| Crystal | Symmetry | System | Theory | Remark | Result |
|---|---|---|---|---|---|
| BiO3Sc(001) surface | P21/c | 11.3 Å slab | PBEsol | - | conduction band minimum below the vacuum level 2.64 eV |
| Au5Ag2Cu | I4/mmm | (100) surface, 8.0 Å film | r2SCAN | - | electronic density of states near the Fermi level (within about 0.2 eV) 0.304 states/eV per atom |
| CrZn7Ir | Imm2 | - | MGGAC | - | magnetic moment per atom 0.40 Bohr magnetons per atom |
| Au2ScY2 | P4/mbm | - | r2SCAN+SOC | doubtful: it includes the strain energy of another functional's geometry | formation energy per atom -0.81 eV per atom |
| Co2RhTi | P4/mmm | - | r2SCAN | - | lattice constant a 3.635 Å; c 3.664 Å |
| Co4MgSn6(001) surface | I-42m | 9.3 Å slab | PBEsol | - | calculated band-gap energy 0.00 eV |
| IO6RhSr(11-20) surface | P312 | 5.2 Å slab | HSE06 | - | conduction band minimum below the vacuum level 4.15 eV |
| MgCdZn4S2Se4 | P1 | - | r2SCAN-L | doubtful: it includes the strain energy of another functional's geometry | alloy formation enthalpy from the Cm parent compounds MgZn2SSe2 and CdZn2SSe2 1.414 meV atom⁻¹ |